| Formula | System | Functional | Remark | Average Ta nearest-neighbor distance [Å] | Distance from Ta to its closest neighboring atom [Å] | Longest bond distance from Ta to its first coordination shell [Å] | Ta displacement from the substitutional site [Å] | Mean bond distance between the atom to be replaced and its first neighbours in the perfect host crystal [Å] |
|---|---|---|---|---|---|---|---|---|
| SnO2 (P42/mnm) with Ta on 3.12% of the Sn sites (8.6×10²⁰ cm⁻³) | periodic array of neutral dopants, at the undoped r2SCAN lattice, site symmetry mmm | r2SCAN meta-GGA | not checked against measurements | 1.997 | 1.994 | 2.004 | 0.00 | 2.064 |